Calculated properties

1. O dangling bond (backed by one Hf) with F in place of the O near the interface of amorphous HfO2 on monolayer WS2, 2.0 angstroms inside the HfO$_2$ (amorphous) from interface 1: r2SCAN+rVV10 (remark: one site in one model; shallow levels aren't counted) stable charge across the gap of monolayer WS2 0.00 e